DFT results

DFT-r2SCAN run on Nb35WN18 (space group Cm, monoclinic), (111)-oriented surface finished: surface formation energy = 2.6 J/m^2